{"formula": "Cl on O's site in amorphous Ga-Zn oxide (Ga:Zn = 2:1)", "case": "at an O site originally bonded to Ga at 1.87 Å, Ga at 1.90 Å, Ga at 1.94 Å, Fermi level at the conduction band minimum, against ½Cl2 and ½O2", "xc": "DFT-r2SCAN", "remark": "a learned potential made the glass; not checked against measurements; one site in one model", "energy of formation for charge state +1 [eV]": 2.65, "energy of formation for charge state -1 [eV]": 3.41}
{"formula": "CaCu4Al8", "sg": "I4/mmm", "case": "r2SCAN structure", "xc": "r2SCAN + Boltzmann transport with a constant mean free path", "remark": "this method missed its lab check; the bands' parts of the mean Hall coefficient nearly cancel, so unequal scattering could change even its sign", "ordinary R_H at 295 K (H ∥ a, low-field limit, negative if electron-like) [×10⁻¹⁰ m³/C]": 5.39, "weak-field ordinary Hall constant at 295 K for a c-axis field (positive if hole-like) [×10⁻¹⁰ m³/C]": 0.422, "orientation-averaged normal Hall coefficient at 295 K (low field, negative for n-type conduction) [×10⁻¹⁰ m³/C]": 3.73}
{"formula": "amorphous phase of In-Ga-Zn-O with 5:1:3 cation stoichiometry", "case": "H atom (neighbours Zn at 1.74 Å (which has 5 O); nearest O at 2.42 and 2.48 Å) with the most spin in its sphere at interstitial H (charge 0; as H on metal; nearest metals Zn at 1.7 Å, In at 2.7 Å, In at 2.9 Å, Zn at 2.9 Å and In at 3.5 Å)", "xc": "LAK on r2SCAN geometries", "remark": "a learned potential made the glass; the structure isn't a minimum in HSE06; this form is never the stable one in HSE06", "s contribution to the local spin moment in the PAW sphere [electrons]": 0.260}
{"formula": "wurtzite AlN alloyed with Lu at 33.3% of the cation sites", "case": "(0001) film at +2% biaxial strain, one quasi-random Al32Lu16N48 cell, uniform polarization reversal through the layered hexagonal structure", "xc": "DFT-r2SCAN", "remark": "not checked against measurements", "switching barrier E_b [meV per formula unit]": 211.6, "energy difference between the reversed and initial states at fixed dopant positions [meV per formula unit]": 1.6, "switched charge density along c divided by two (P_s) [μC/cm2]": 97.2}